Simulation summary

## ScAlTe (P4/nmm, tetragonal)
r²SCAN+rVV10 results
density: 4.85 g/cm³
energy above competing phases: 292 meV/atom
cohesive energy: 4.21 eV/atom
states at Fermi level: 0.61 per eV per atom